First-principles data

- ScAg₂Cl₇ (space group C2/c, No. 15): r2SCAN+rVV10 ΔEf -1.33 eV atom⁻¹
- TaSnGaO₆ (space group Pnc2, No. 30): r2SCAN+rVV10 ΔEf -2.45 eV atom⁻¹
- In5AlO4 (space group C2/m): r2SCAN meta-GGA ΔEf -1.57 eV atom⁻¹
- Al₄O₅ (space group C2/c, No. 15): r2SCAN meta-GGA ΔEf -2.91 eV atom⁻¹
- BiMg₃As₂P (space group P3̄m1, No. 164): r2SCAN+rVV10 ΔEf -0.54 eV atom⁻¹
- V₂GaInO₆ (space group C2/m, No. 12): r2SCAN+U ΔEf -2.22 eV atom⁻¹
- PdSi₃ (space group P31m, No. 157), spin polarization neglected: r2SCAN meta-GGA ΔEf -0.16 eV atom⁻¹
- ZnGeSiO₅ (space group Pc, No. 7): r2SCAN meta-GGA ΔEf -2.17 eV atom⁻¹
- Sn₃Mn₅Zr₂ (space group R3m, No. 160): r2SCAN meta-GGA ΔEf -0.15 eV atom⁻¹
- Bi2MnSnS6 (space group P21): r2SCAN+rVV10 ΔEf -0.56 eV atom⁻¹
- Ir₅BaB₃ (space group Fmmm, No. 69): r2SCAN meta-GGA ΔEf -0.38 eV atom⁻¹
- Sr₆C (space group C2/m, No. 12): r2SCAN meta-GGA ΔEf -0.04 eV atom⁻¹
- NiTiSi (space group P6̄2m, No. 189): r2SCAN meta-GGA ΔEf -0.82 eV atom⁻¹
- FeI3 (space group Fd-3m): r2SCAN+U+rVV10 ΔEf -0.10 eV atom⁻¹
- Be₁₂Zr (space group I4/mmm, No. 139): r2SCAN meta-GGA ΔEf -0.17 eV atom⁻¹
- OsZr₃B₄ (space group Pmmm, No. 47): r2SCAN meta-GGA ΔEf -0.91 eV atom⁻¹